First-principles data

1. monoclinic SmAcBe₂O₅ (space group C2, #5), (111̄) surface: DFT-r2SCAN surface energy 1.2 J/m2
2. orthorhombic Tl₅SrTiVS₈ (space group P2₁2₁2, #18), (010) surface: r²SCAN+rVV10 surface energy 0.3 J/m2
3. monoclinic InGaS₂ (space group P2/m, #10), (100) surface: r²SCAN+rVV10 (remark: perhaps lowered by a distortion) surface energy 0.6 J/m2
4. YbTe (space group Fm-3m), (100) surface: r²SCAN+rVV10 surface energy 0.6 J/m2
5. monoclinic KMg₂BiSe (space group P2₁/c, #14), (102) surface: r²SCAN+rVV10 surface energy 0.4 J/m2
6. rhombohedral ScTaBe₇ (space group R3̄m, #166), (101̄4) surface: DFT-r2SCAN surface energy 2.6 J/m2
7. triclinic Ca₃Ag₄I₁₀ (space group P1̄, #2), (011) surface: DFT-r2SCAN surface energy 0.2 J/m2
8. BeGaAsTe (space group P3m1), (01-11) surface: r²SCAN+rVV10 (remark: may be polar) surface energy 0.8 J/m2